Task: estimate the HSEsol result for Cu2CdGeTe4 (I-42m).
Answer: computed smallest direct gap 0.77 eV, D_calc 6.14 g/cm^3 and signed distance to the hull of all other phases (positive above) -6 meV atom⁻¹
Measurements on Cu2CdGeTe4 (I-42m) find a density of 6.05 g/cm³ (tetragonal).